Within PBEsol ΔSCF on r2SCAN+rVV10 geometries, a surface Ru atom (bonded to 9 Ru, and to C of the adsorbate; level with the adsorbate-free surface's top heavy atom; one of 3 alike) beside the adsorbed product of the step NMe2* → NMe* + CH3* (earlier: NMe2 is adsorbed alone) on bare Ru(0001) surface (at a coverage of 0.99/nm²) (remark: its lab check passed, but had no case like this; the product may have lower forms) is found to have a Ru 3d5/2 core-electron binding energy (CEBE) from E_F on a scale anchored to one measured line of 279.82 eV and a Ru 3d5/2 core-level shift with respect to the substrate line of -0.17 eV. Within r2SCAN+rVV10//rev-vdW-DF2, solid Si8H8O12 (SMILES O1[SiH]2O[SiH]3O[SiH]4O[SiH]1O[SiH]1O[SiH](O2)O[SiH](O3)O[SiH](O4)O1) (crystalline molecular solid, R-3 symmetry, primitive-cell Z = 1) (remark: the same calculation in rev-vdW-DF2 missed its lab check on differences between like compounds; melting and decomposition are ignored) is found to have a log10 of the 25 °C saturation vapor pressure in Pa of -5.4, a log10 of the 125 °C saturation vapor pressure in Pa of -0.2, a log10 of the 175 °C saturation vapor pressure in Pa of 1.5, a log10 of the 225 °C saturation vapor pressure in Pa of 2.9 and a sublimation point at 1 Torr of 468 K. The reaction P-O + HF → P-F + H-O of one molecule with one P-O bond in Si₂₈B₆P₄O₇₅ model of BPSG with three B and two P for every 14 Si (at a single typical bond 1.56 Å long, where the attacked phosphorus has 4 P–O bonds and the leaving oxygen has 1 O–P and 1 O–Si bonds 134° apart) was studied in r2SCAN on r2SCAN+rVV10 geometries (remark: barely checked against measurements; the glass is a bond-switching model; probably about 0.2 eV too low, to judge by coupled cluster on molecules; the highest of 2 saddles; the H passes by way of another atom; a higher saddle may lie on the way), where its transition-state energy relative to the gas-phase molecule and pristine glass equals 0.98 eV and its E_a (from the molecule's lowest state next to the bond) equals 1.43 eV. The reaction H* + H* → H2(g) (recombinative desorption; both atoms leave one Ge atom) with both atoms from the first of two neighbouring top atoms that aren't dimerised (GeH-H and GeH-H) on hydrogen-passivated germanium (001) 2×1 surface at −3.0% strain parallel to the surface (lateral cell area of 2.41 nm²) was studied in rev-vdW-DF2//r2SCAN+rVV10 (remark: not checked against measurements), where its net reaction energy to the desorbed, separated products equals 0.51 eV and its surface reaction energy excluding product desorption equals 0.75 eV. Within ωB97M-V//r2SCAN+rVV10 with a CCSD(T) cluster correction, the reaction O-H* + SiMe3(NMe2) + H2O → O-SiMe3* + HNMe2 + H2O (first ligand exchange) on α-cristobalite SiO2(101) with 4.9 single silanols per nm² (1.63 nm² cell) (remark: r2SCAN+rVV10 missed its lab check on barriers; a lower path may exist) is found to have an activation barrier from an intermediate of 0.49 eV, a ΔE_TS with reactants at infinite separation as reference of -1.10 eV, a reverse barrier from the adsorbed products of 0.92 eV and an overall activation energy, largest rise from any state to a later one, with desorption included of 1.01 eV. Y-substituted wurtzite Ga₀.₇₅Sc₀.₂₅N (2.08% cation-site substitution) (relaxed lattice parameters and positions (zero stress), one Ga₃₅Sc₁₂YN₄₈ SQS, no configurational averaging) was studied in r2SCAN (remark: not checked against measurements), where its static relative permittivity ε_r normal to c at constant strain equals 10.60 and its c-axis static dielectric constant, strain-clamped equals 12.85. A zinc interstitial defect (Znᵢ) in Ti₅Si₃ (P6₃/mcm) was studied in RPBE on r2SCAN geometries (remark: not checked against measurements), where its heat of solution of Zn from bulk zinc equals 1.29 eV. Within HSE06+rVV10 on r2SCAN+rVV10 geometries, Cr single atom on defective free-standing 1H-MoS₂ monolayer with a four-atom vacancy (1 Mo + 3 neighbouring S) cut from the upper side (remark: the same calculation in r2SCAN+rVV10 missed its lab check) is found to have a binding energy at the most stable site, relative to the free atom (positive = bound) of 4.16 eV, a transition-state energy relative to the isolated atom, for passage through the sheet of -3.90 eV, a lowest-energy-site energy with respect to an adatom on the pristine monolayer of -2.95 eV and a saddle-point energy for permeation through the sheet, relative to an adatom on the pristine sheet of -2.69 eV. Within RPBE//rev-vdW-DF2, NH on Al/Co-terminated CoAl(110) (remark: the same calculation in rev-vdW-DF2 missed its lab check) is found to have a ΔE_f [NH₃(g)/H₂(g) reference] of 0.03 eV. Within B2GP-PLYP-D3(BJ)//ωB97X-D3(BJ), the gas-phase dissociative ionization e⁻ + InH2(OMe) → InH(OMe)⁺ + H + 2 e⁻ (remark: not checked against measurements) is found to have a 0 K thermochemical limit for the reaction of 9.79 eV. gaseous BH2(thf) (name: dihydrido(tetrahydrofuran)boron) was studied in ωB97M-V//ωB97X-D3(BJ) (remark: not checked against measurements), where its IE_ad equals 4.57 eV. Within r2SCAN, the C54 TiSi2(001) / CsCl-type RhAl(110) junction (listed from the bottom up, matched at 5:8 surface cells, strained by up to 1%, each crystal's close-packed rows turned from the last one's by 23°, with a the shortest axis and c the longest) (remark: this method missed its lab check; an idealized interface; it has moments that may be an artifact) is found to have a work of adhesion W_ad of the TiSi₂ (lower)/RhAl (upper) interface of 2.76 J/m^2.